DFT results

rhombohedral lithium rhenium molybdenum oxide (Li2ReMoO6) (R-3) | MACE-MPA-0 (machine-learned potential) | modulus of rigidity (Hill average): 63.89 GPa | E_Hill: 164.5 GPa | elastic tensor component C11: 224.7 GPa | elastic tensor component C12: 80.61 GPa | elastic tensor component C13: 97.11 GPa | elastic tensor component C33: 168.9 GPa
trigonal MnVAsBi (P3m1) | SevenNet-l3i5 (machine-learned potential) | modulus of rigidity (Hill average): 19.27 GPa | E_Hill: 53.58 GPa | elastic tensor component C11: 96.05 GPa | elastic tensor component C12: 70.93 GPa | elastic tensor component C13: 74.84 GPa | elastic tensor component C33: 101.1 GPa
L12 Ni3Pt (Pm-3m) | EAM (force field) | modulus of rigidity (Hill average): 70.12 GPa | E_Hill: 189.4 GPa | elastic tensor component C11: 263.0 GPa | elastic tensor component C12: 185.1 GPa | elastic tensor component C44: 103.9 GPa | VRH Poisson's ratio: 0.350
monoclinic magnesium cadmium zinc oxide (Mg3CdZn2O6) (Pm) | SevenNet-0 (machine-learned potential) | modulus of rigidity (Hill average): 38.55 GPa | E_Hill: 103.8 GPa | VRH Poisson's ratio: 0.347 | longitudinal sound speed in the polycrystalline material: 6.140 km s⁻¹ | speed of sound (shear waves, polycrystal): 2.972 km s⁻¹ | Debye characteristic temperature from elastic data: 422.2 K
Co3PbC (Pm-3m) | r2SCAN (remark: doubtful) | modulus of rigidity (Hill average): 79.53 GPa | E_Hill: 207.0 GPa | elastic tensor component C11: 317.2 GPa | elastic tensor component C12: 101.8 GPa | elastic tensor component C44: 64.81 GPa | VRH Poisson's ratio: 0.301
NiWMoAl (F-43m) | EAM (force field) | modulus of rigidity (Hill average): 42.97 GPa | E_Hill: 117.3 GPa | elastic tensor component C11: 175.0 GPa | elastic tensor component C12: 128.8 GPa | elastic tensor component C44: 65.02 GPa | VRH Poisson's ratio: 0.364
In2GaAlO6 (R3) | SevenNet-l3i5 (machine-learned potential) | modulus of rigidity (Hill average): 77.21 GPa | E_Hill: 202.7 GPa | elastic tensor component C11: 311.7 GPa | elastic tensor component C12: 144.1 GPa | elastic tensor component C13: 109.5 GPa | elastic tensor component C33: 280.5 GPa
KLaRu2O6 (P4/mmm) | SevenNet-0 (machine-learned potential) | modulus of rigidity (Hill average): 54.38 GPa | E_Hill: 145.7 GPa | elastic tensor component C11: 216.4 GPa | elastic tensor component C12: 112.7 GPa | elastic tensor component C13: 113.4 GPa | elastic tensor component C33: 250.5 GPa
rhombohedral Cd3MgS3Se (R3m) | PET-OMat-S (machine-learned potential) | modulus of rigidity (Hill average): 17.37 GPa | E_Hill: 46.78 GPa | elastic tensor component C11: 76.49 GPa | elastic tensor component C12: 41.28 GPa | elastic tensor component C13: 34.49 GPa | elastic tensor component C33: 83.05 GPa
YGaAl2N4 (P-42m) | SevenNet-l3i5 (machine-learned potential) | modulus of rigidity (Hill average): 52.79 GPa | E_Hill: 141.9 GPa | elastic tensor component C11: 196.5 GPa | elastic tensor component C12: 126.3 GPa | elastic tensor component C13: 128.5 GPa | elastic tensor component C33: 208.3 GPa
trigonal SiGe (P3m1) | Tersoff (force field) | modulus of rigidity (Hill average): 56.36 GPa | E_Hill: 138.8 GPa | elastic tensor component C11: 166.5 GPa | elastic tensor component C12: 52.40 GPa | elastic tensor component C13: 39.87 GPa | elastic tensor component C33: 178.8 GPa
cubic Y-Sc-Au-Ga compound YScAuGa (P-43m) | PET-OMAD-S (machine-learned potential) | modulus of rigidity (Hill average): 27.65 GPa | E_Hill: 74.70 GPa | largest normal-mode wavenumber at the simulation cell's Brillouin-zone center: 212.3 cm-1 | configurational energy (F-43m ordering taken as zero): -2.548 meV/atom | VRH Poisson's ratio: 0.351 | longitudinal sound speed in the polycrystalline material: 3.844 km s⁻¹
Mg3ScGaO6 (R3m) | SevenNet-l3i5 (machine-learned potential) | modulus of rigidity (Hill average): 57.16 GPa | E_Hill: 150.4 GPa | elastic tensor component C11: 218.2 GPa | elastic tensor component C12: 114.0 GPa | elastic tensor component C13: 86.33 GPa | elastic tensor component C33: 218.4 GPa
rock salt SnSe | r2SCAN+SOC | modulus of rigidity (Hill average): 31.99 GPa | E_Hill: 80.01 GPa | elastic tensor component C11: 136.3 GPa | elastic tensor component C12: 12.05 GPa | elastic tensor component C44: 19.81 GPa [experiment: SnSe (α, Pnma): shear modulus = 16 GPa, Young's modulus = 39 GPa]
CdHg4S5 (R3m) | Stillinger-Weber (force field) | modulus of rigidity (Hill average): 27.20 GPa | E_Hill: 71.88 GPa | elastic tensor component C11: 105.4 GPa | elastic tensor component C12: 49.71 GPa | elastic tensor component C13: 45.51 GPa | elastic tensor component C33: 110.7 GPa
CuAu-ordered Ga2AsSb | PBE | modulus of rigidity (Hill average): 32.95 GPa | E_Hill: 81.38 GPa | elastic tensor component C11: 99.43 GPa | elastic tensor component C12: 18.60 GPa | elastic tensor component C13: 35.27 GPa | elastic tensor component C33: 83.57 GPa
trigonal Al2AsSb (P3m1) | PET-MAD-S 1.6 (machine-learned potential) | modulus of rigidity (Hill average): 32.12 GPa | E_Hill: 81.48 GPa | elastic tensor component C11: 103.3 GPa | elastic tensor component C12: 39.84 GPa | elastic tensor component C13: 28.70 GPa | elastic tensor component C33: 127.0 GPa
rhombohedral Sn2GeSi5 (R3m) | PET-OMat-S (machine-learned potential) | modulus of rigidity (Hill average): 40.34 GPa | E_Hill: 100.1 GPa
LuSiGeNbO8 (I-4m2) | SevenNet-l3i5 (machine-learned potential) | modulus of rigidity (Hill average): 85.69 GPa | E_Hill: 225.6 GPa | elastic tensor component C11: 356.9 GPa | elastic tensor component C12: 88.82 GPa | elastic tensor component C13: 137.4 GPa | elastic tensor component C33: 415.3 GPa
monoclinic Y2GaInSc2N6 (C2) | PET-MAD-S 1.6+D3(BJ) (machine-learned potential) | modulus of rigidity (Hill average): 58.41 GPa | E_Hill: 156.5 GPa | VRH Poisson's ratio: 0.340 | longitudinal sound speed in the polycrystalline material: 6.325 km s⁻¹ | speed of sound (shear waves, polycrystal): 3.117 km s⁻¹ | Debye characteristic temperature from elastic data: 450.8 K
trigonal lutetium scandium manganese oxide (LuScMn2O6) (P-3m1) | PET-OMat-S (machine-learned potential) | modulus of rigidity (Hill average): 69.08 GPa | E_Hill: 182.2 GPa | elastic tensor component C11: 240.2 GPa | elastic tensor component C12: 136.6 GPa | elastic tensor component C13: 126.2 GPa | elastic tensor component C33: 253.3 GPa
rhombohedral gallium aluminum selenide (GaAlSe3) (R-3c) | MACE-MPA-0 (machine-learned potential) | modulus of rigidity (Hill average): 19.15 GPa | E_Hill: 50.95 GPa | elastic tensor component C11: 100.5 GPa | elastic tensor component C12: 55.67 GPa | elastic tensor component C13: 25.87 GPa | elastic tensor component C33: 61.99 GPa
Ba2GaTaO6 (Fm-3m) | PBEsol | modulus of rigidity (Hill average): 90.87 GPa | E_Hill: 231.2 GPa | VRH Poisson's ratio: 0.272 | longitudinal sound speed in the polycrystalline material: 6.041 km s⁻¹ | speed of sound (shear waves, polycrystal): 3.379 km s⁻¹
orthorhombic tantalum vanadium phosphide (TaVP2) (Pmm2) | PET-MAD-S 1.6 (machine-learned potential) | modulus of rigidity (Hill average): 117.4 GPa | E_Hill: 287.4 GPa | VRH Poisson's ratio: 0.224 | longitudinal sound speed in the polycrystalline material: 6.269 km s⁻¹ | speed of sound (shear waves, polycrystal): 3.740 km s⁻¹ | Debye characteristic temperature from elastic data: 505.1 K